Calculated properties

## interstitial C at the asymmetric 53° grain boundary (12 -10 -2 3)/(-4 -6 10 13) in hcp Ru, site ranked 104 of 123 from the most stable by a learned potential, 0.77 solute atoms per nm²
r2SCAN results
shortest C-Ru distance: 1.93 Å
Bader charge of the C solute: -0.88 e
Voronoi volume of the C solute: 7.9 Å³